We ran DFT (PBE) on HfTiSn2O8 in P3m1 (+1% uniaxial strain along [0001]) and found that its average volume per atom is 28.6 A^3/atom.
We ran PBE+D3(BJ) on ordered In0.5Ga0.5S0.25Se0.75 in P3m1 (-1% [11-20] uniaxial strain) and found that its theoretical band gap Eg is 0.50 eV.
We ran MS2 on Fe3Pb2 in R-3m and found that its density of states within about 0.2 eV of the Fermi energy is 0.421 states/eV per atom, its spin polarisation near the Fermi level is 19.35 % and its maximum atom-resolved spin moment is 2.408 μ_B.
When Co3Ni2Si10 in I4/mmm is calculated with AM05, the theoretical band gap Eg is 0.00 eV.
We ran SevenNet-0+D3(BJ) (machine-learned potential) on ordered Cs1.5K1.5OBr in Fmmm and found that its K0 is 20 GPa.
We ran GLLB-SC on orthorhombic N2SiZn and found that its CBM effective mass is 0.33 m0.
We ran DFT (PBEsol) on ordered InP0.75As0.25 in R3m ((0001) plane strained biaxially by +1%) and found that its unit cell dimension a is 4.236 Å, its unit-cell parameter c is 40.85 Å, its theoretical density is 4.921 g/cm3, its average nearest-neighbor distance ⟨dNN⟩ is 2.561 Å, its shortest bond length from As to its first coordination sphere is 2.612 Å and its longest As bond length in the first coordination shell is 2.632 Å.
When HfPtS4 in P2/m ((001) plane strained biaxially by +0.8%) is calculated with GW (G₀W₀@LDA), the theoretical smallest direct gap is 1.484 eV.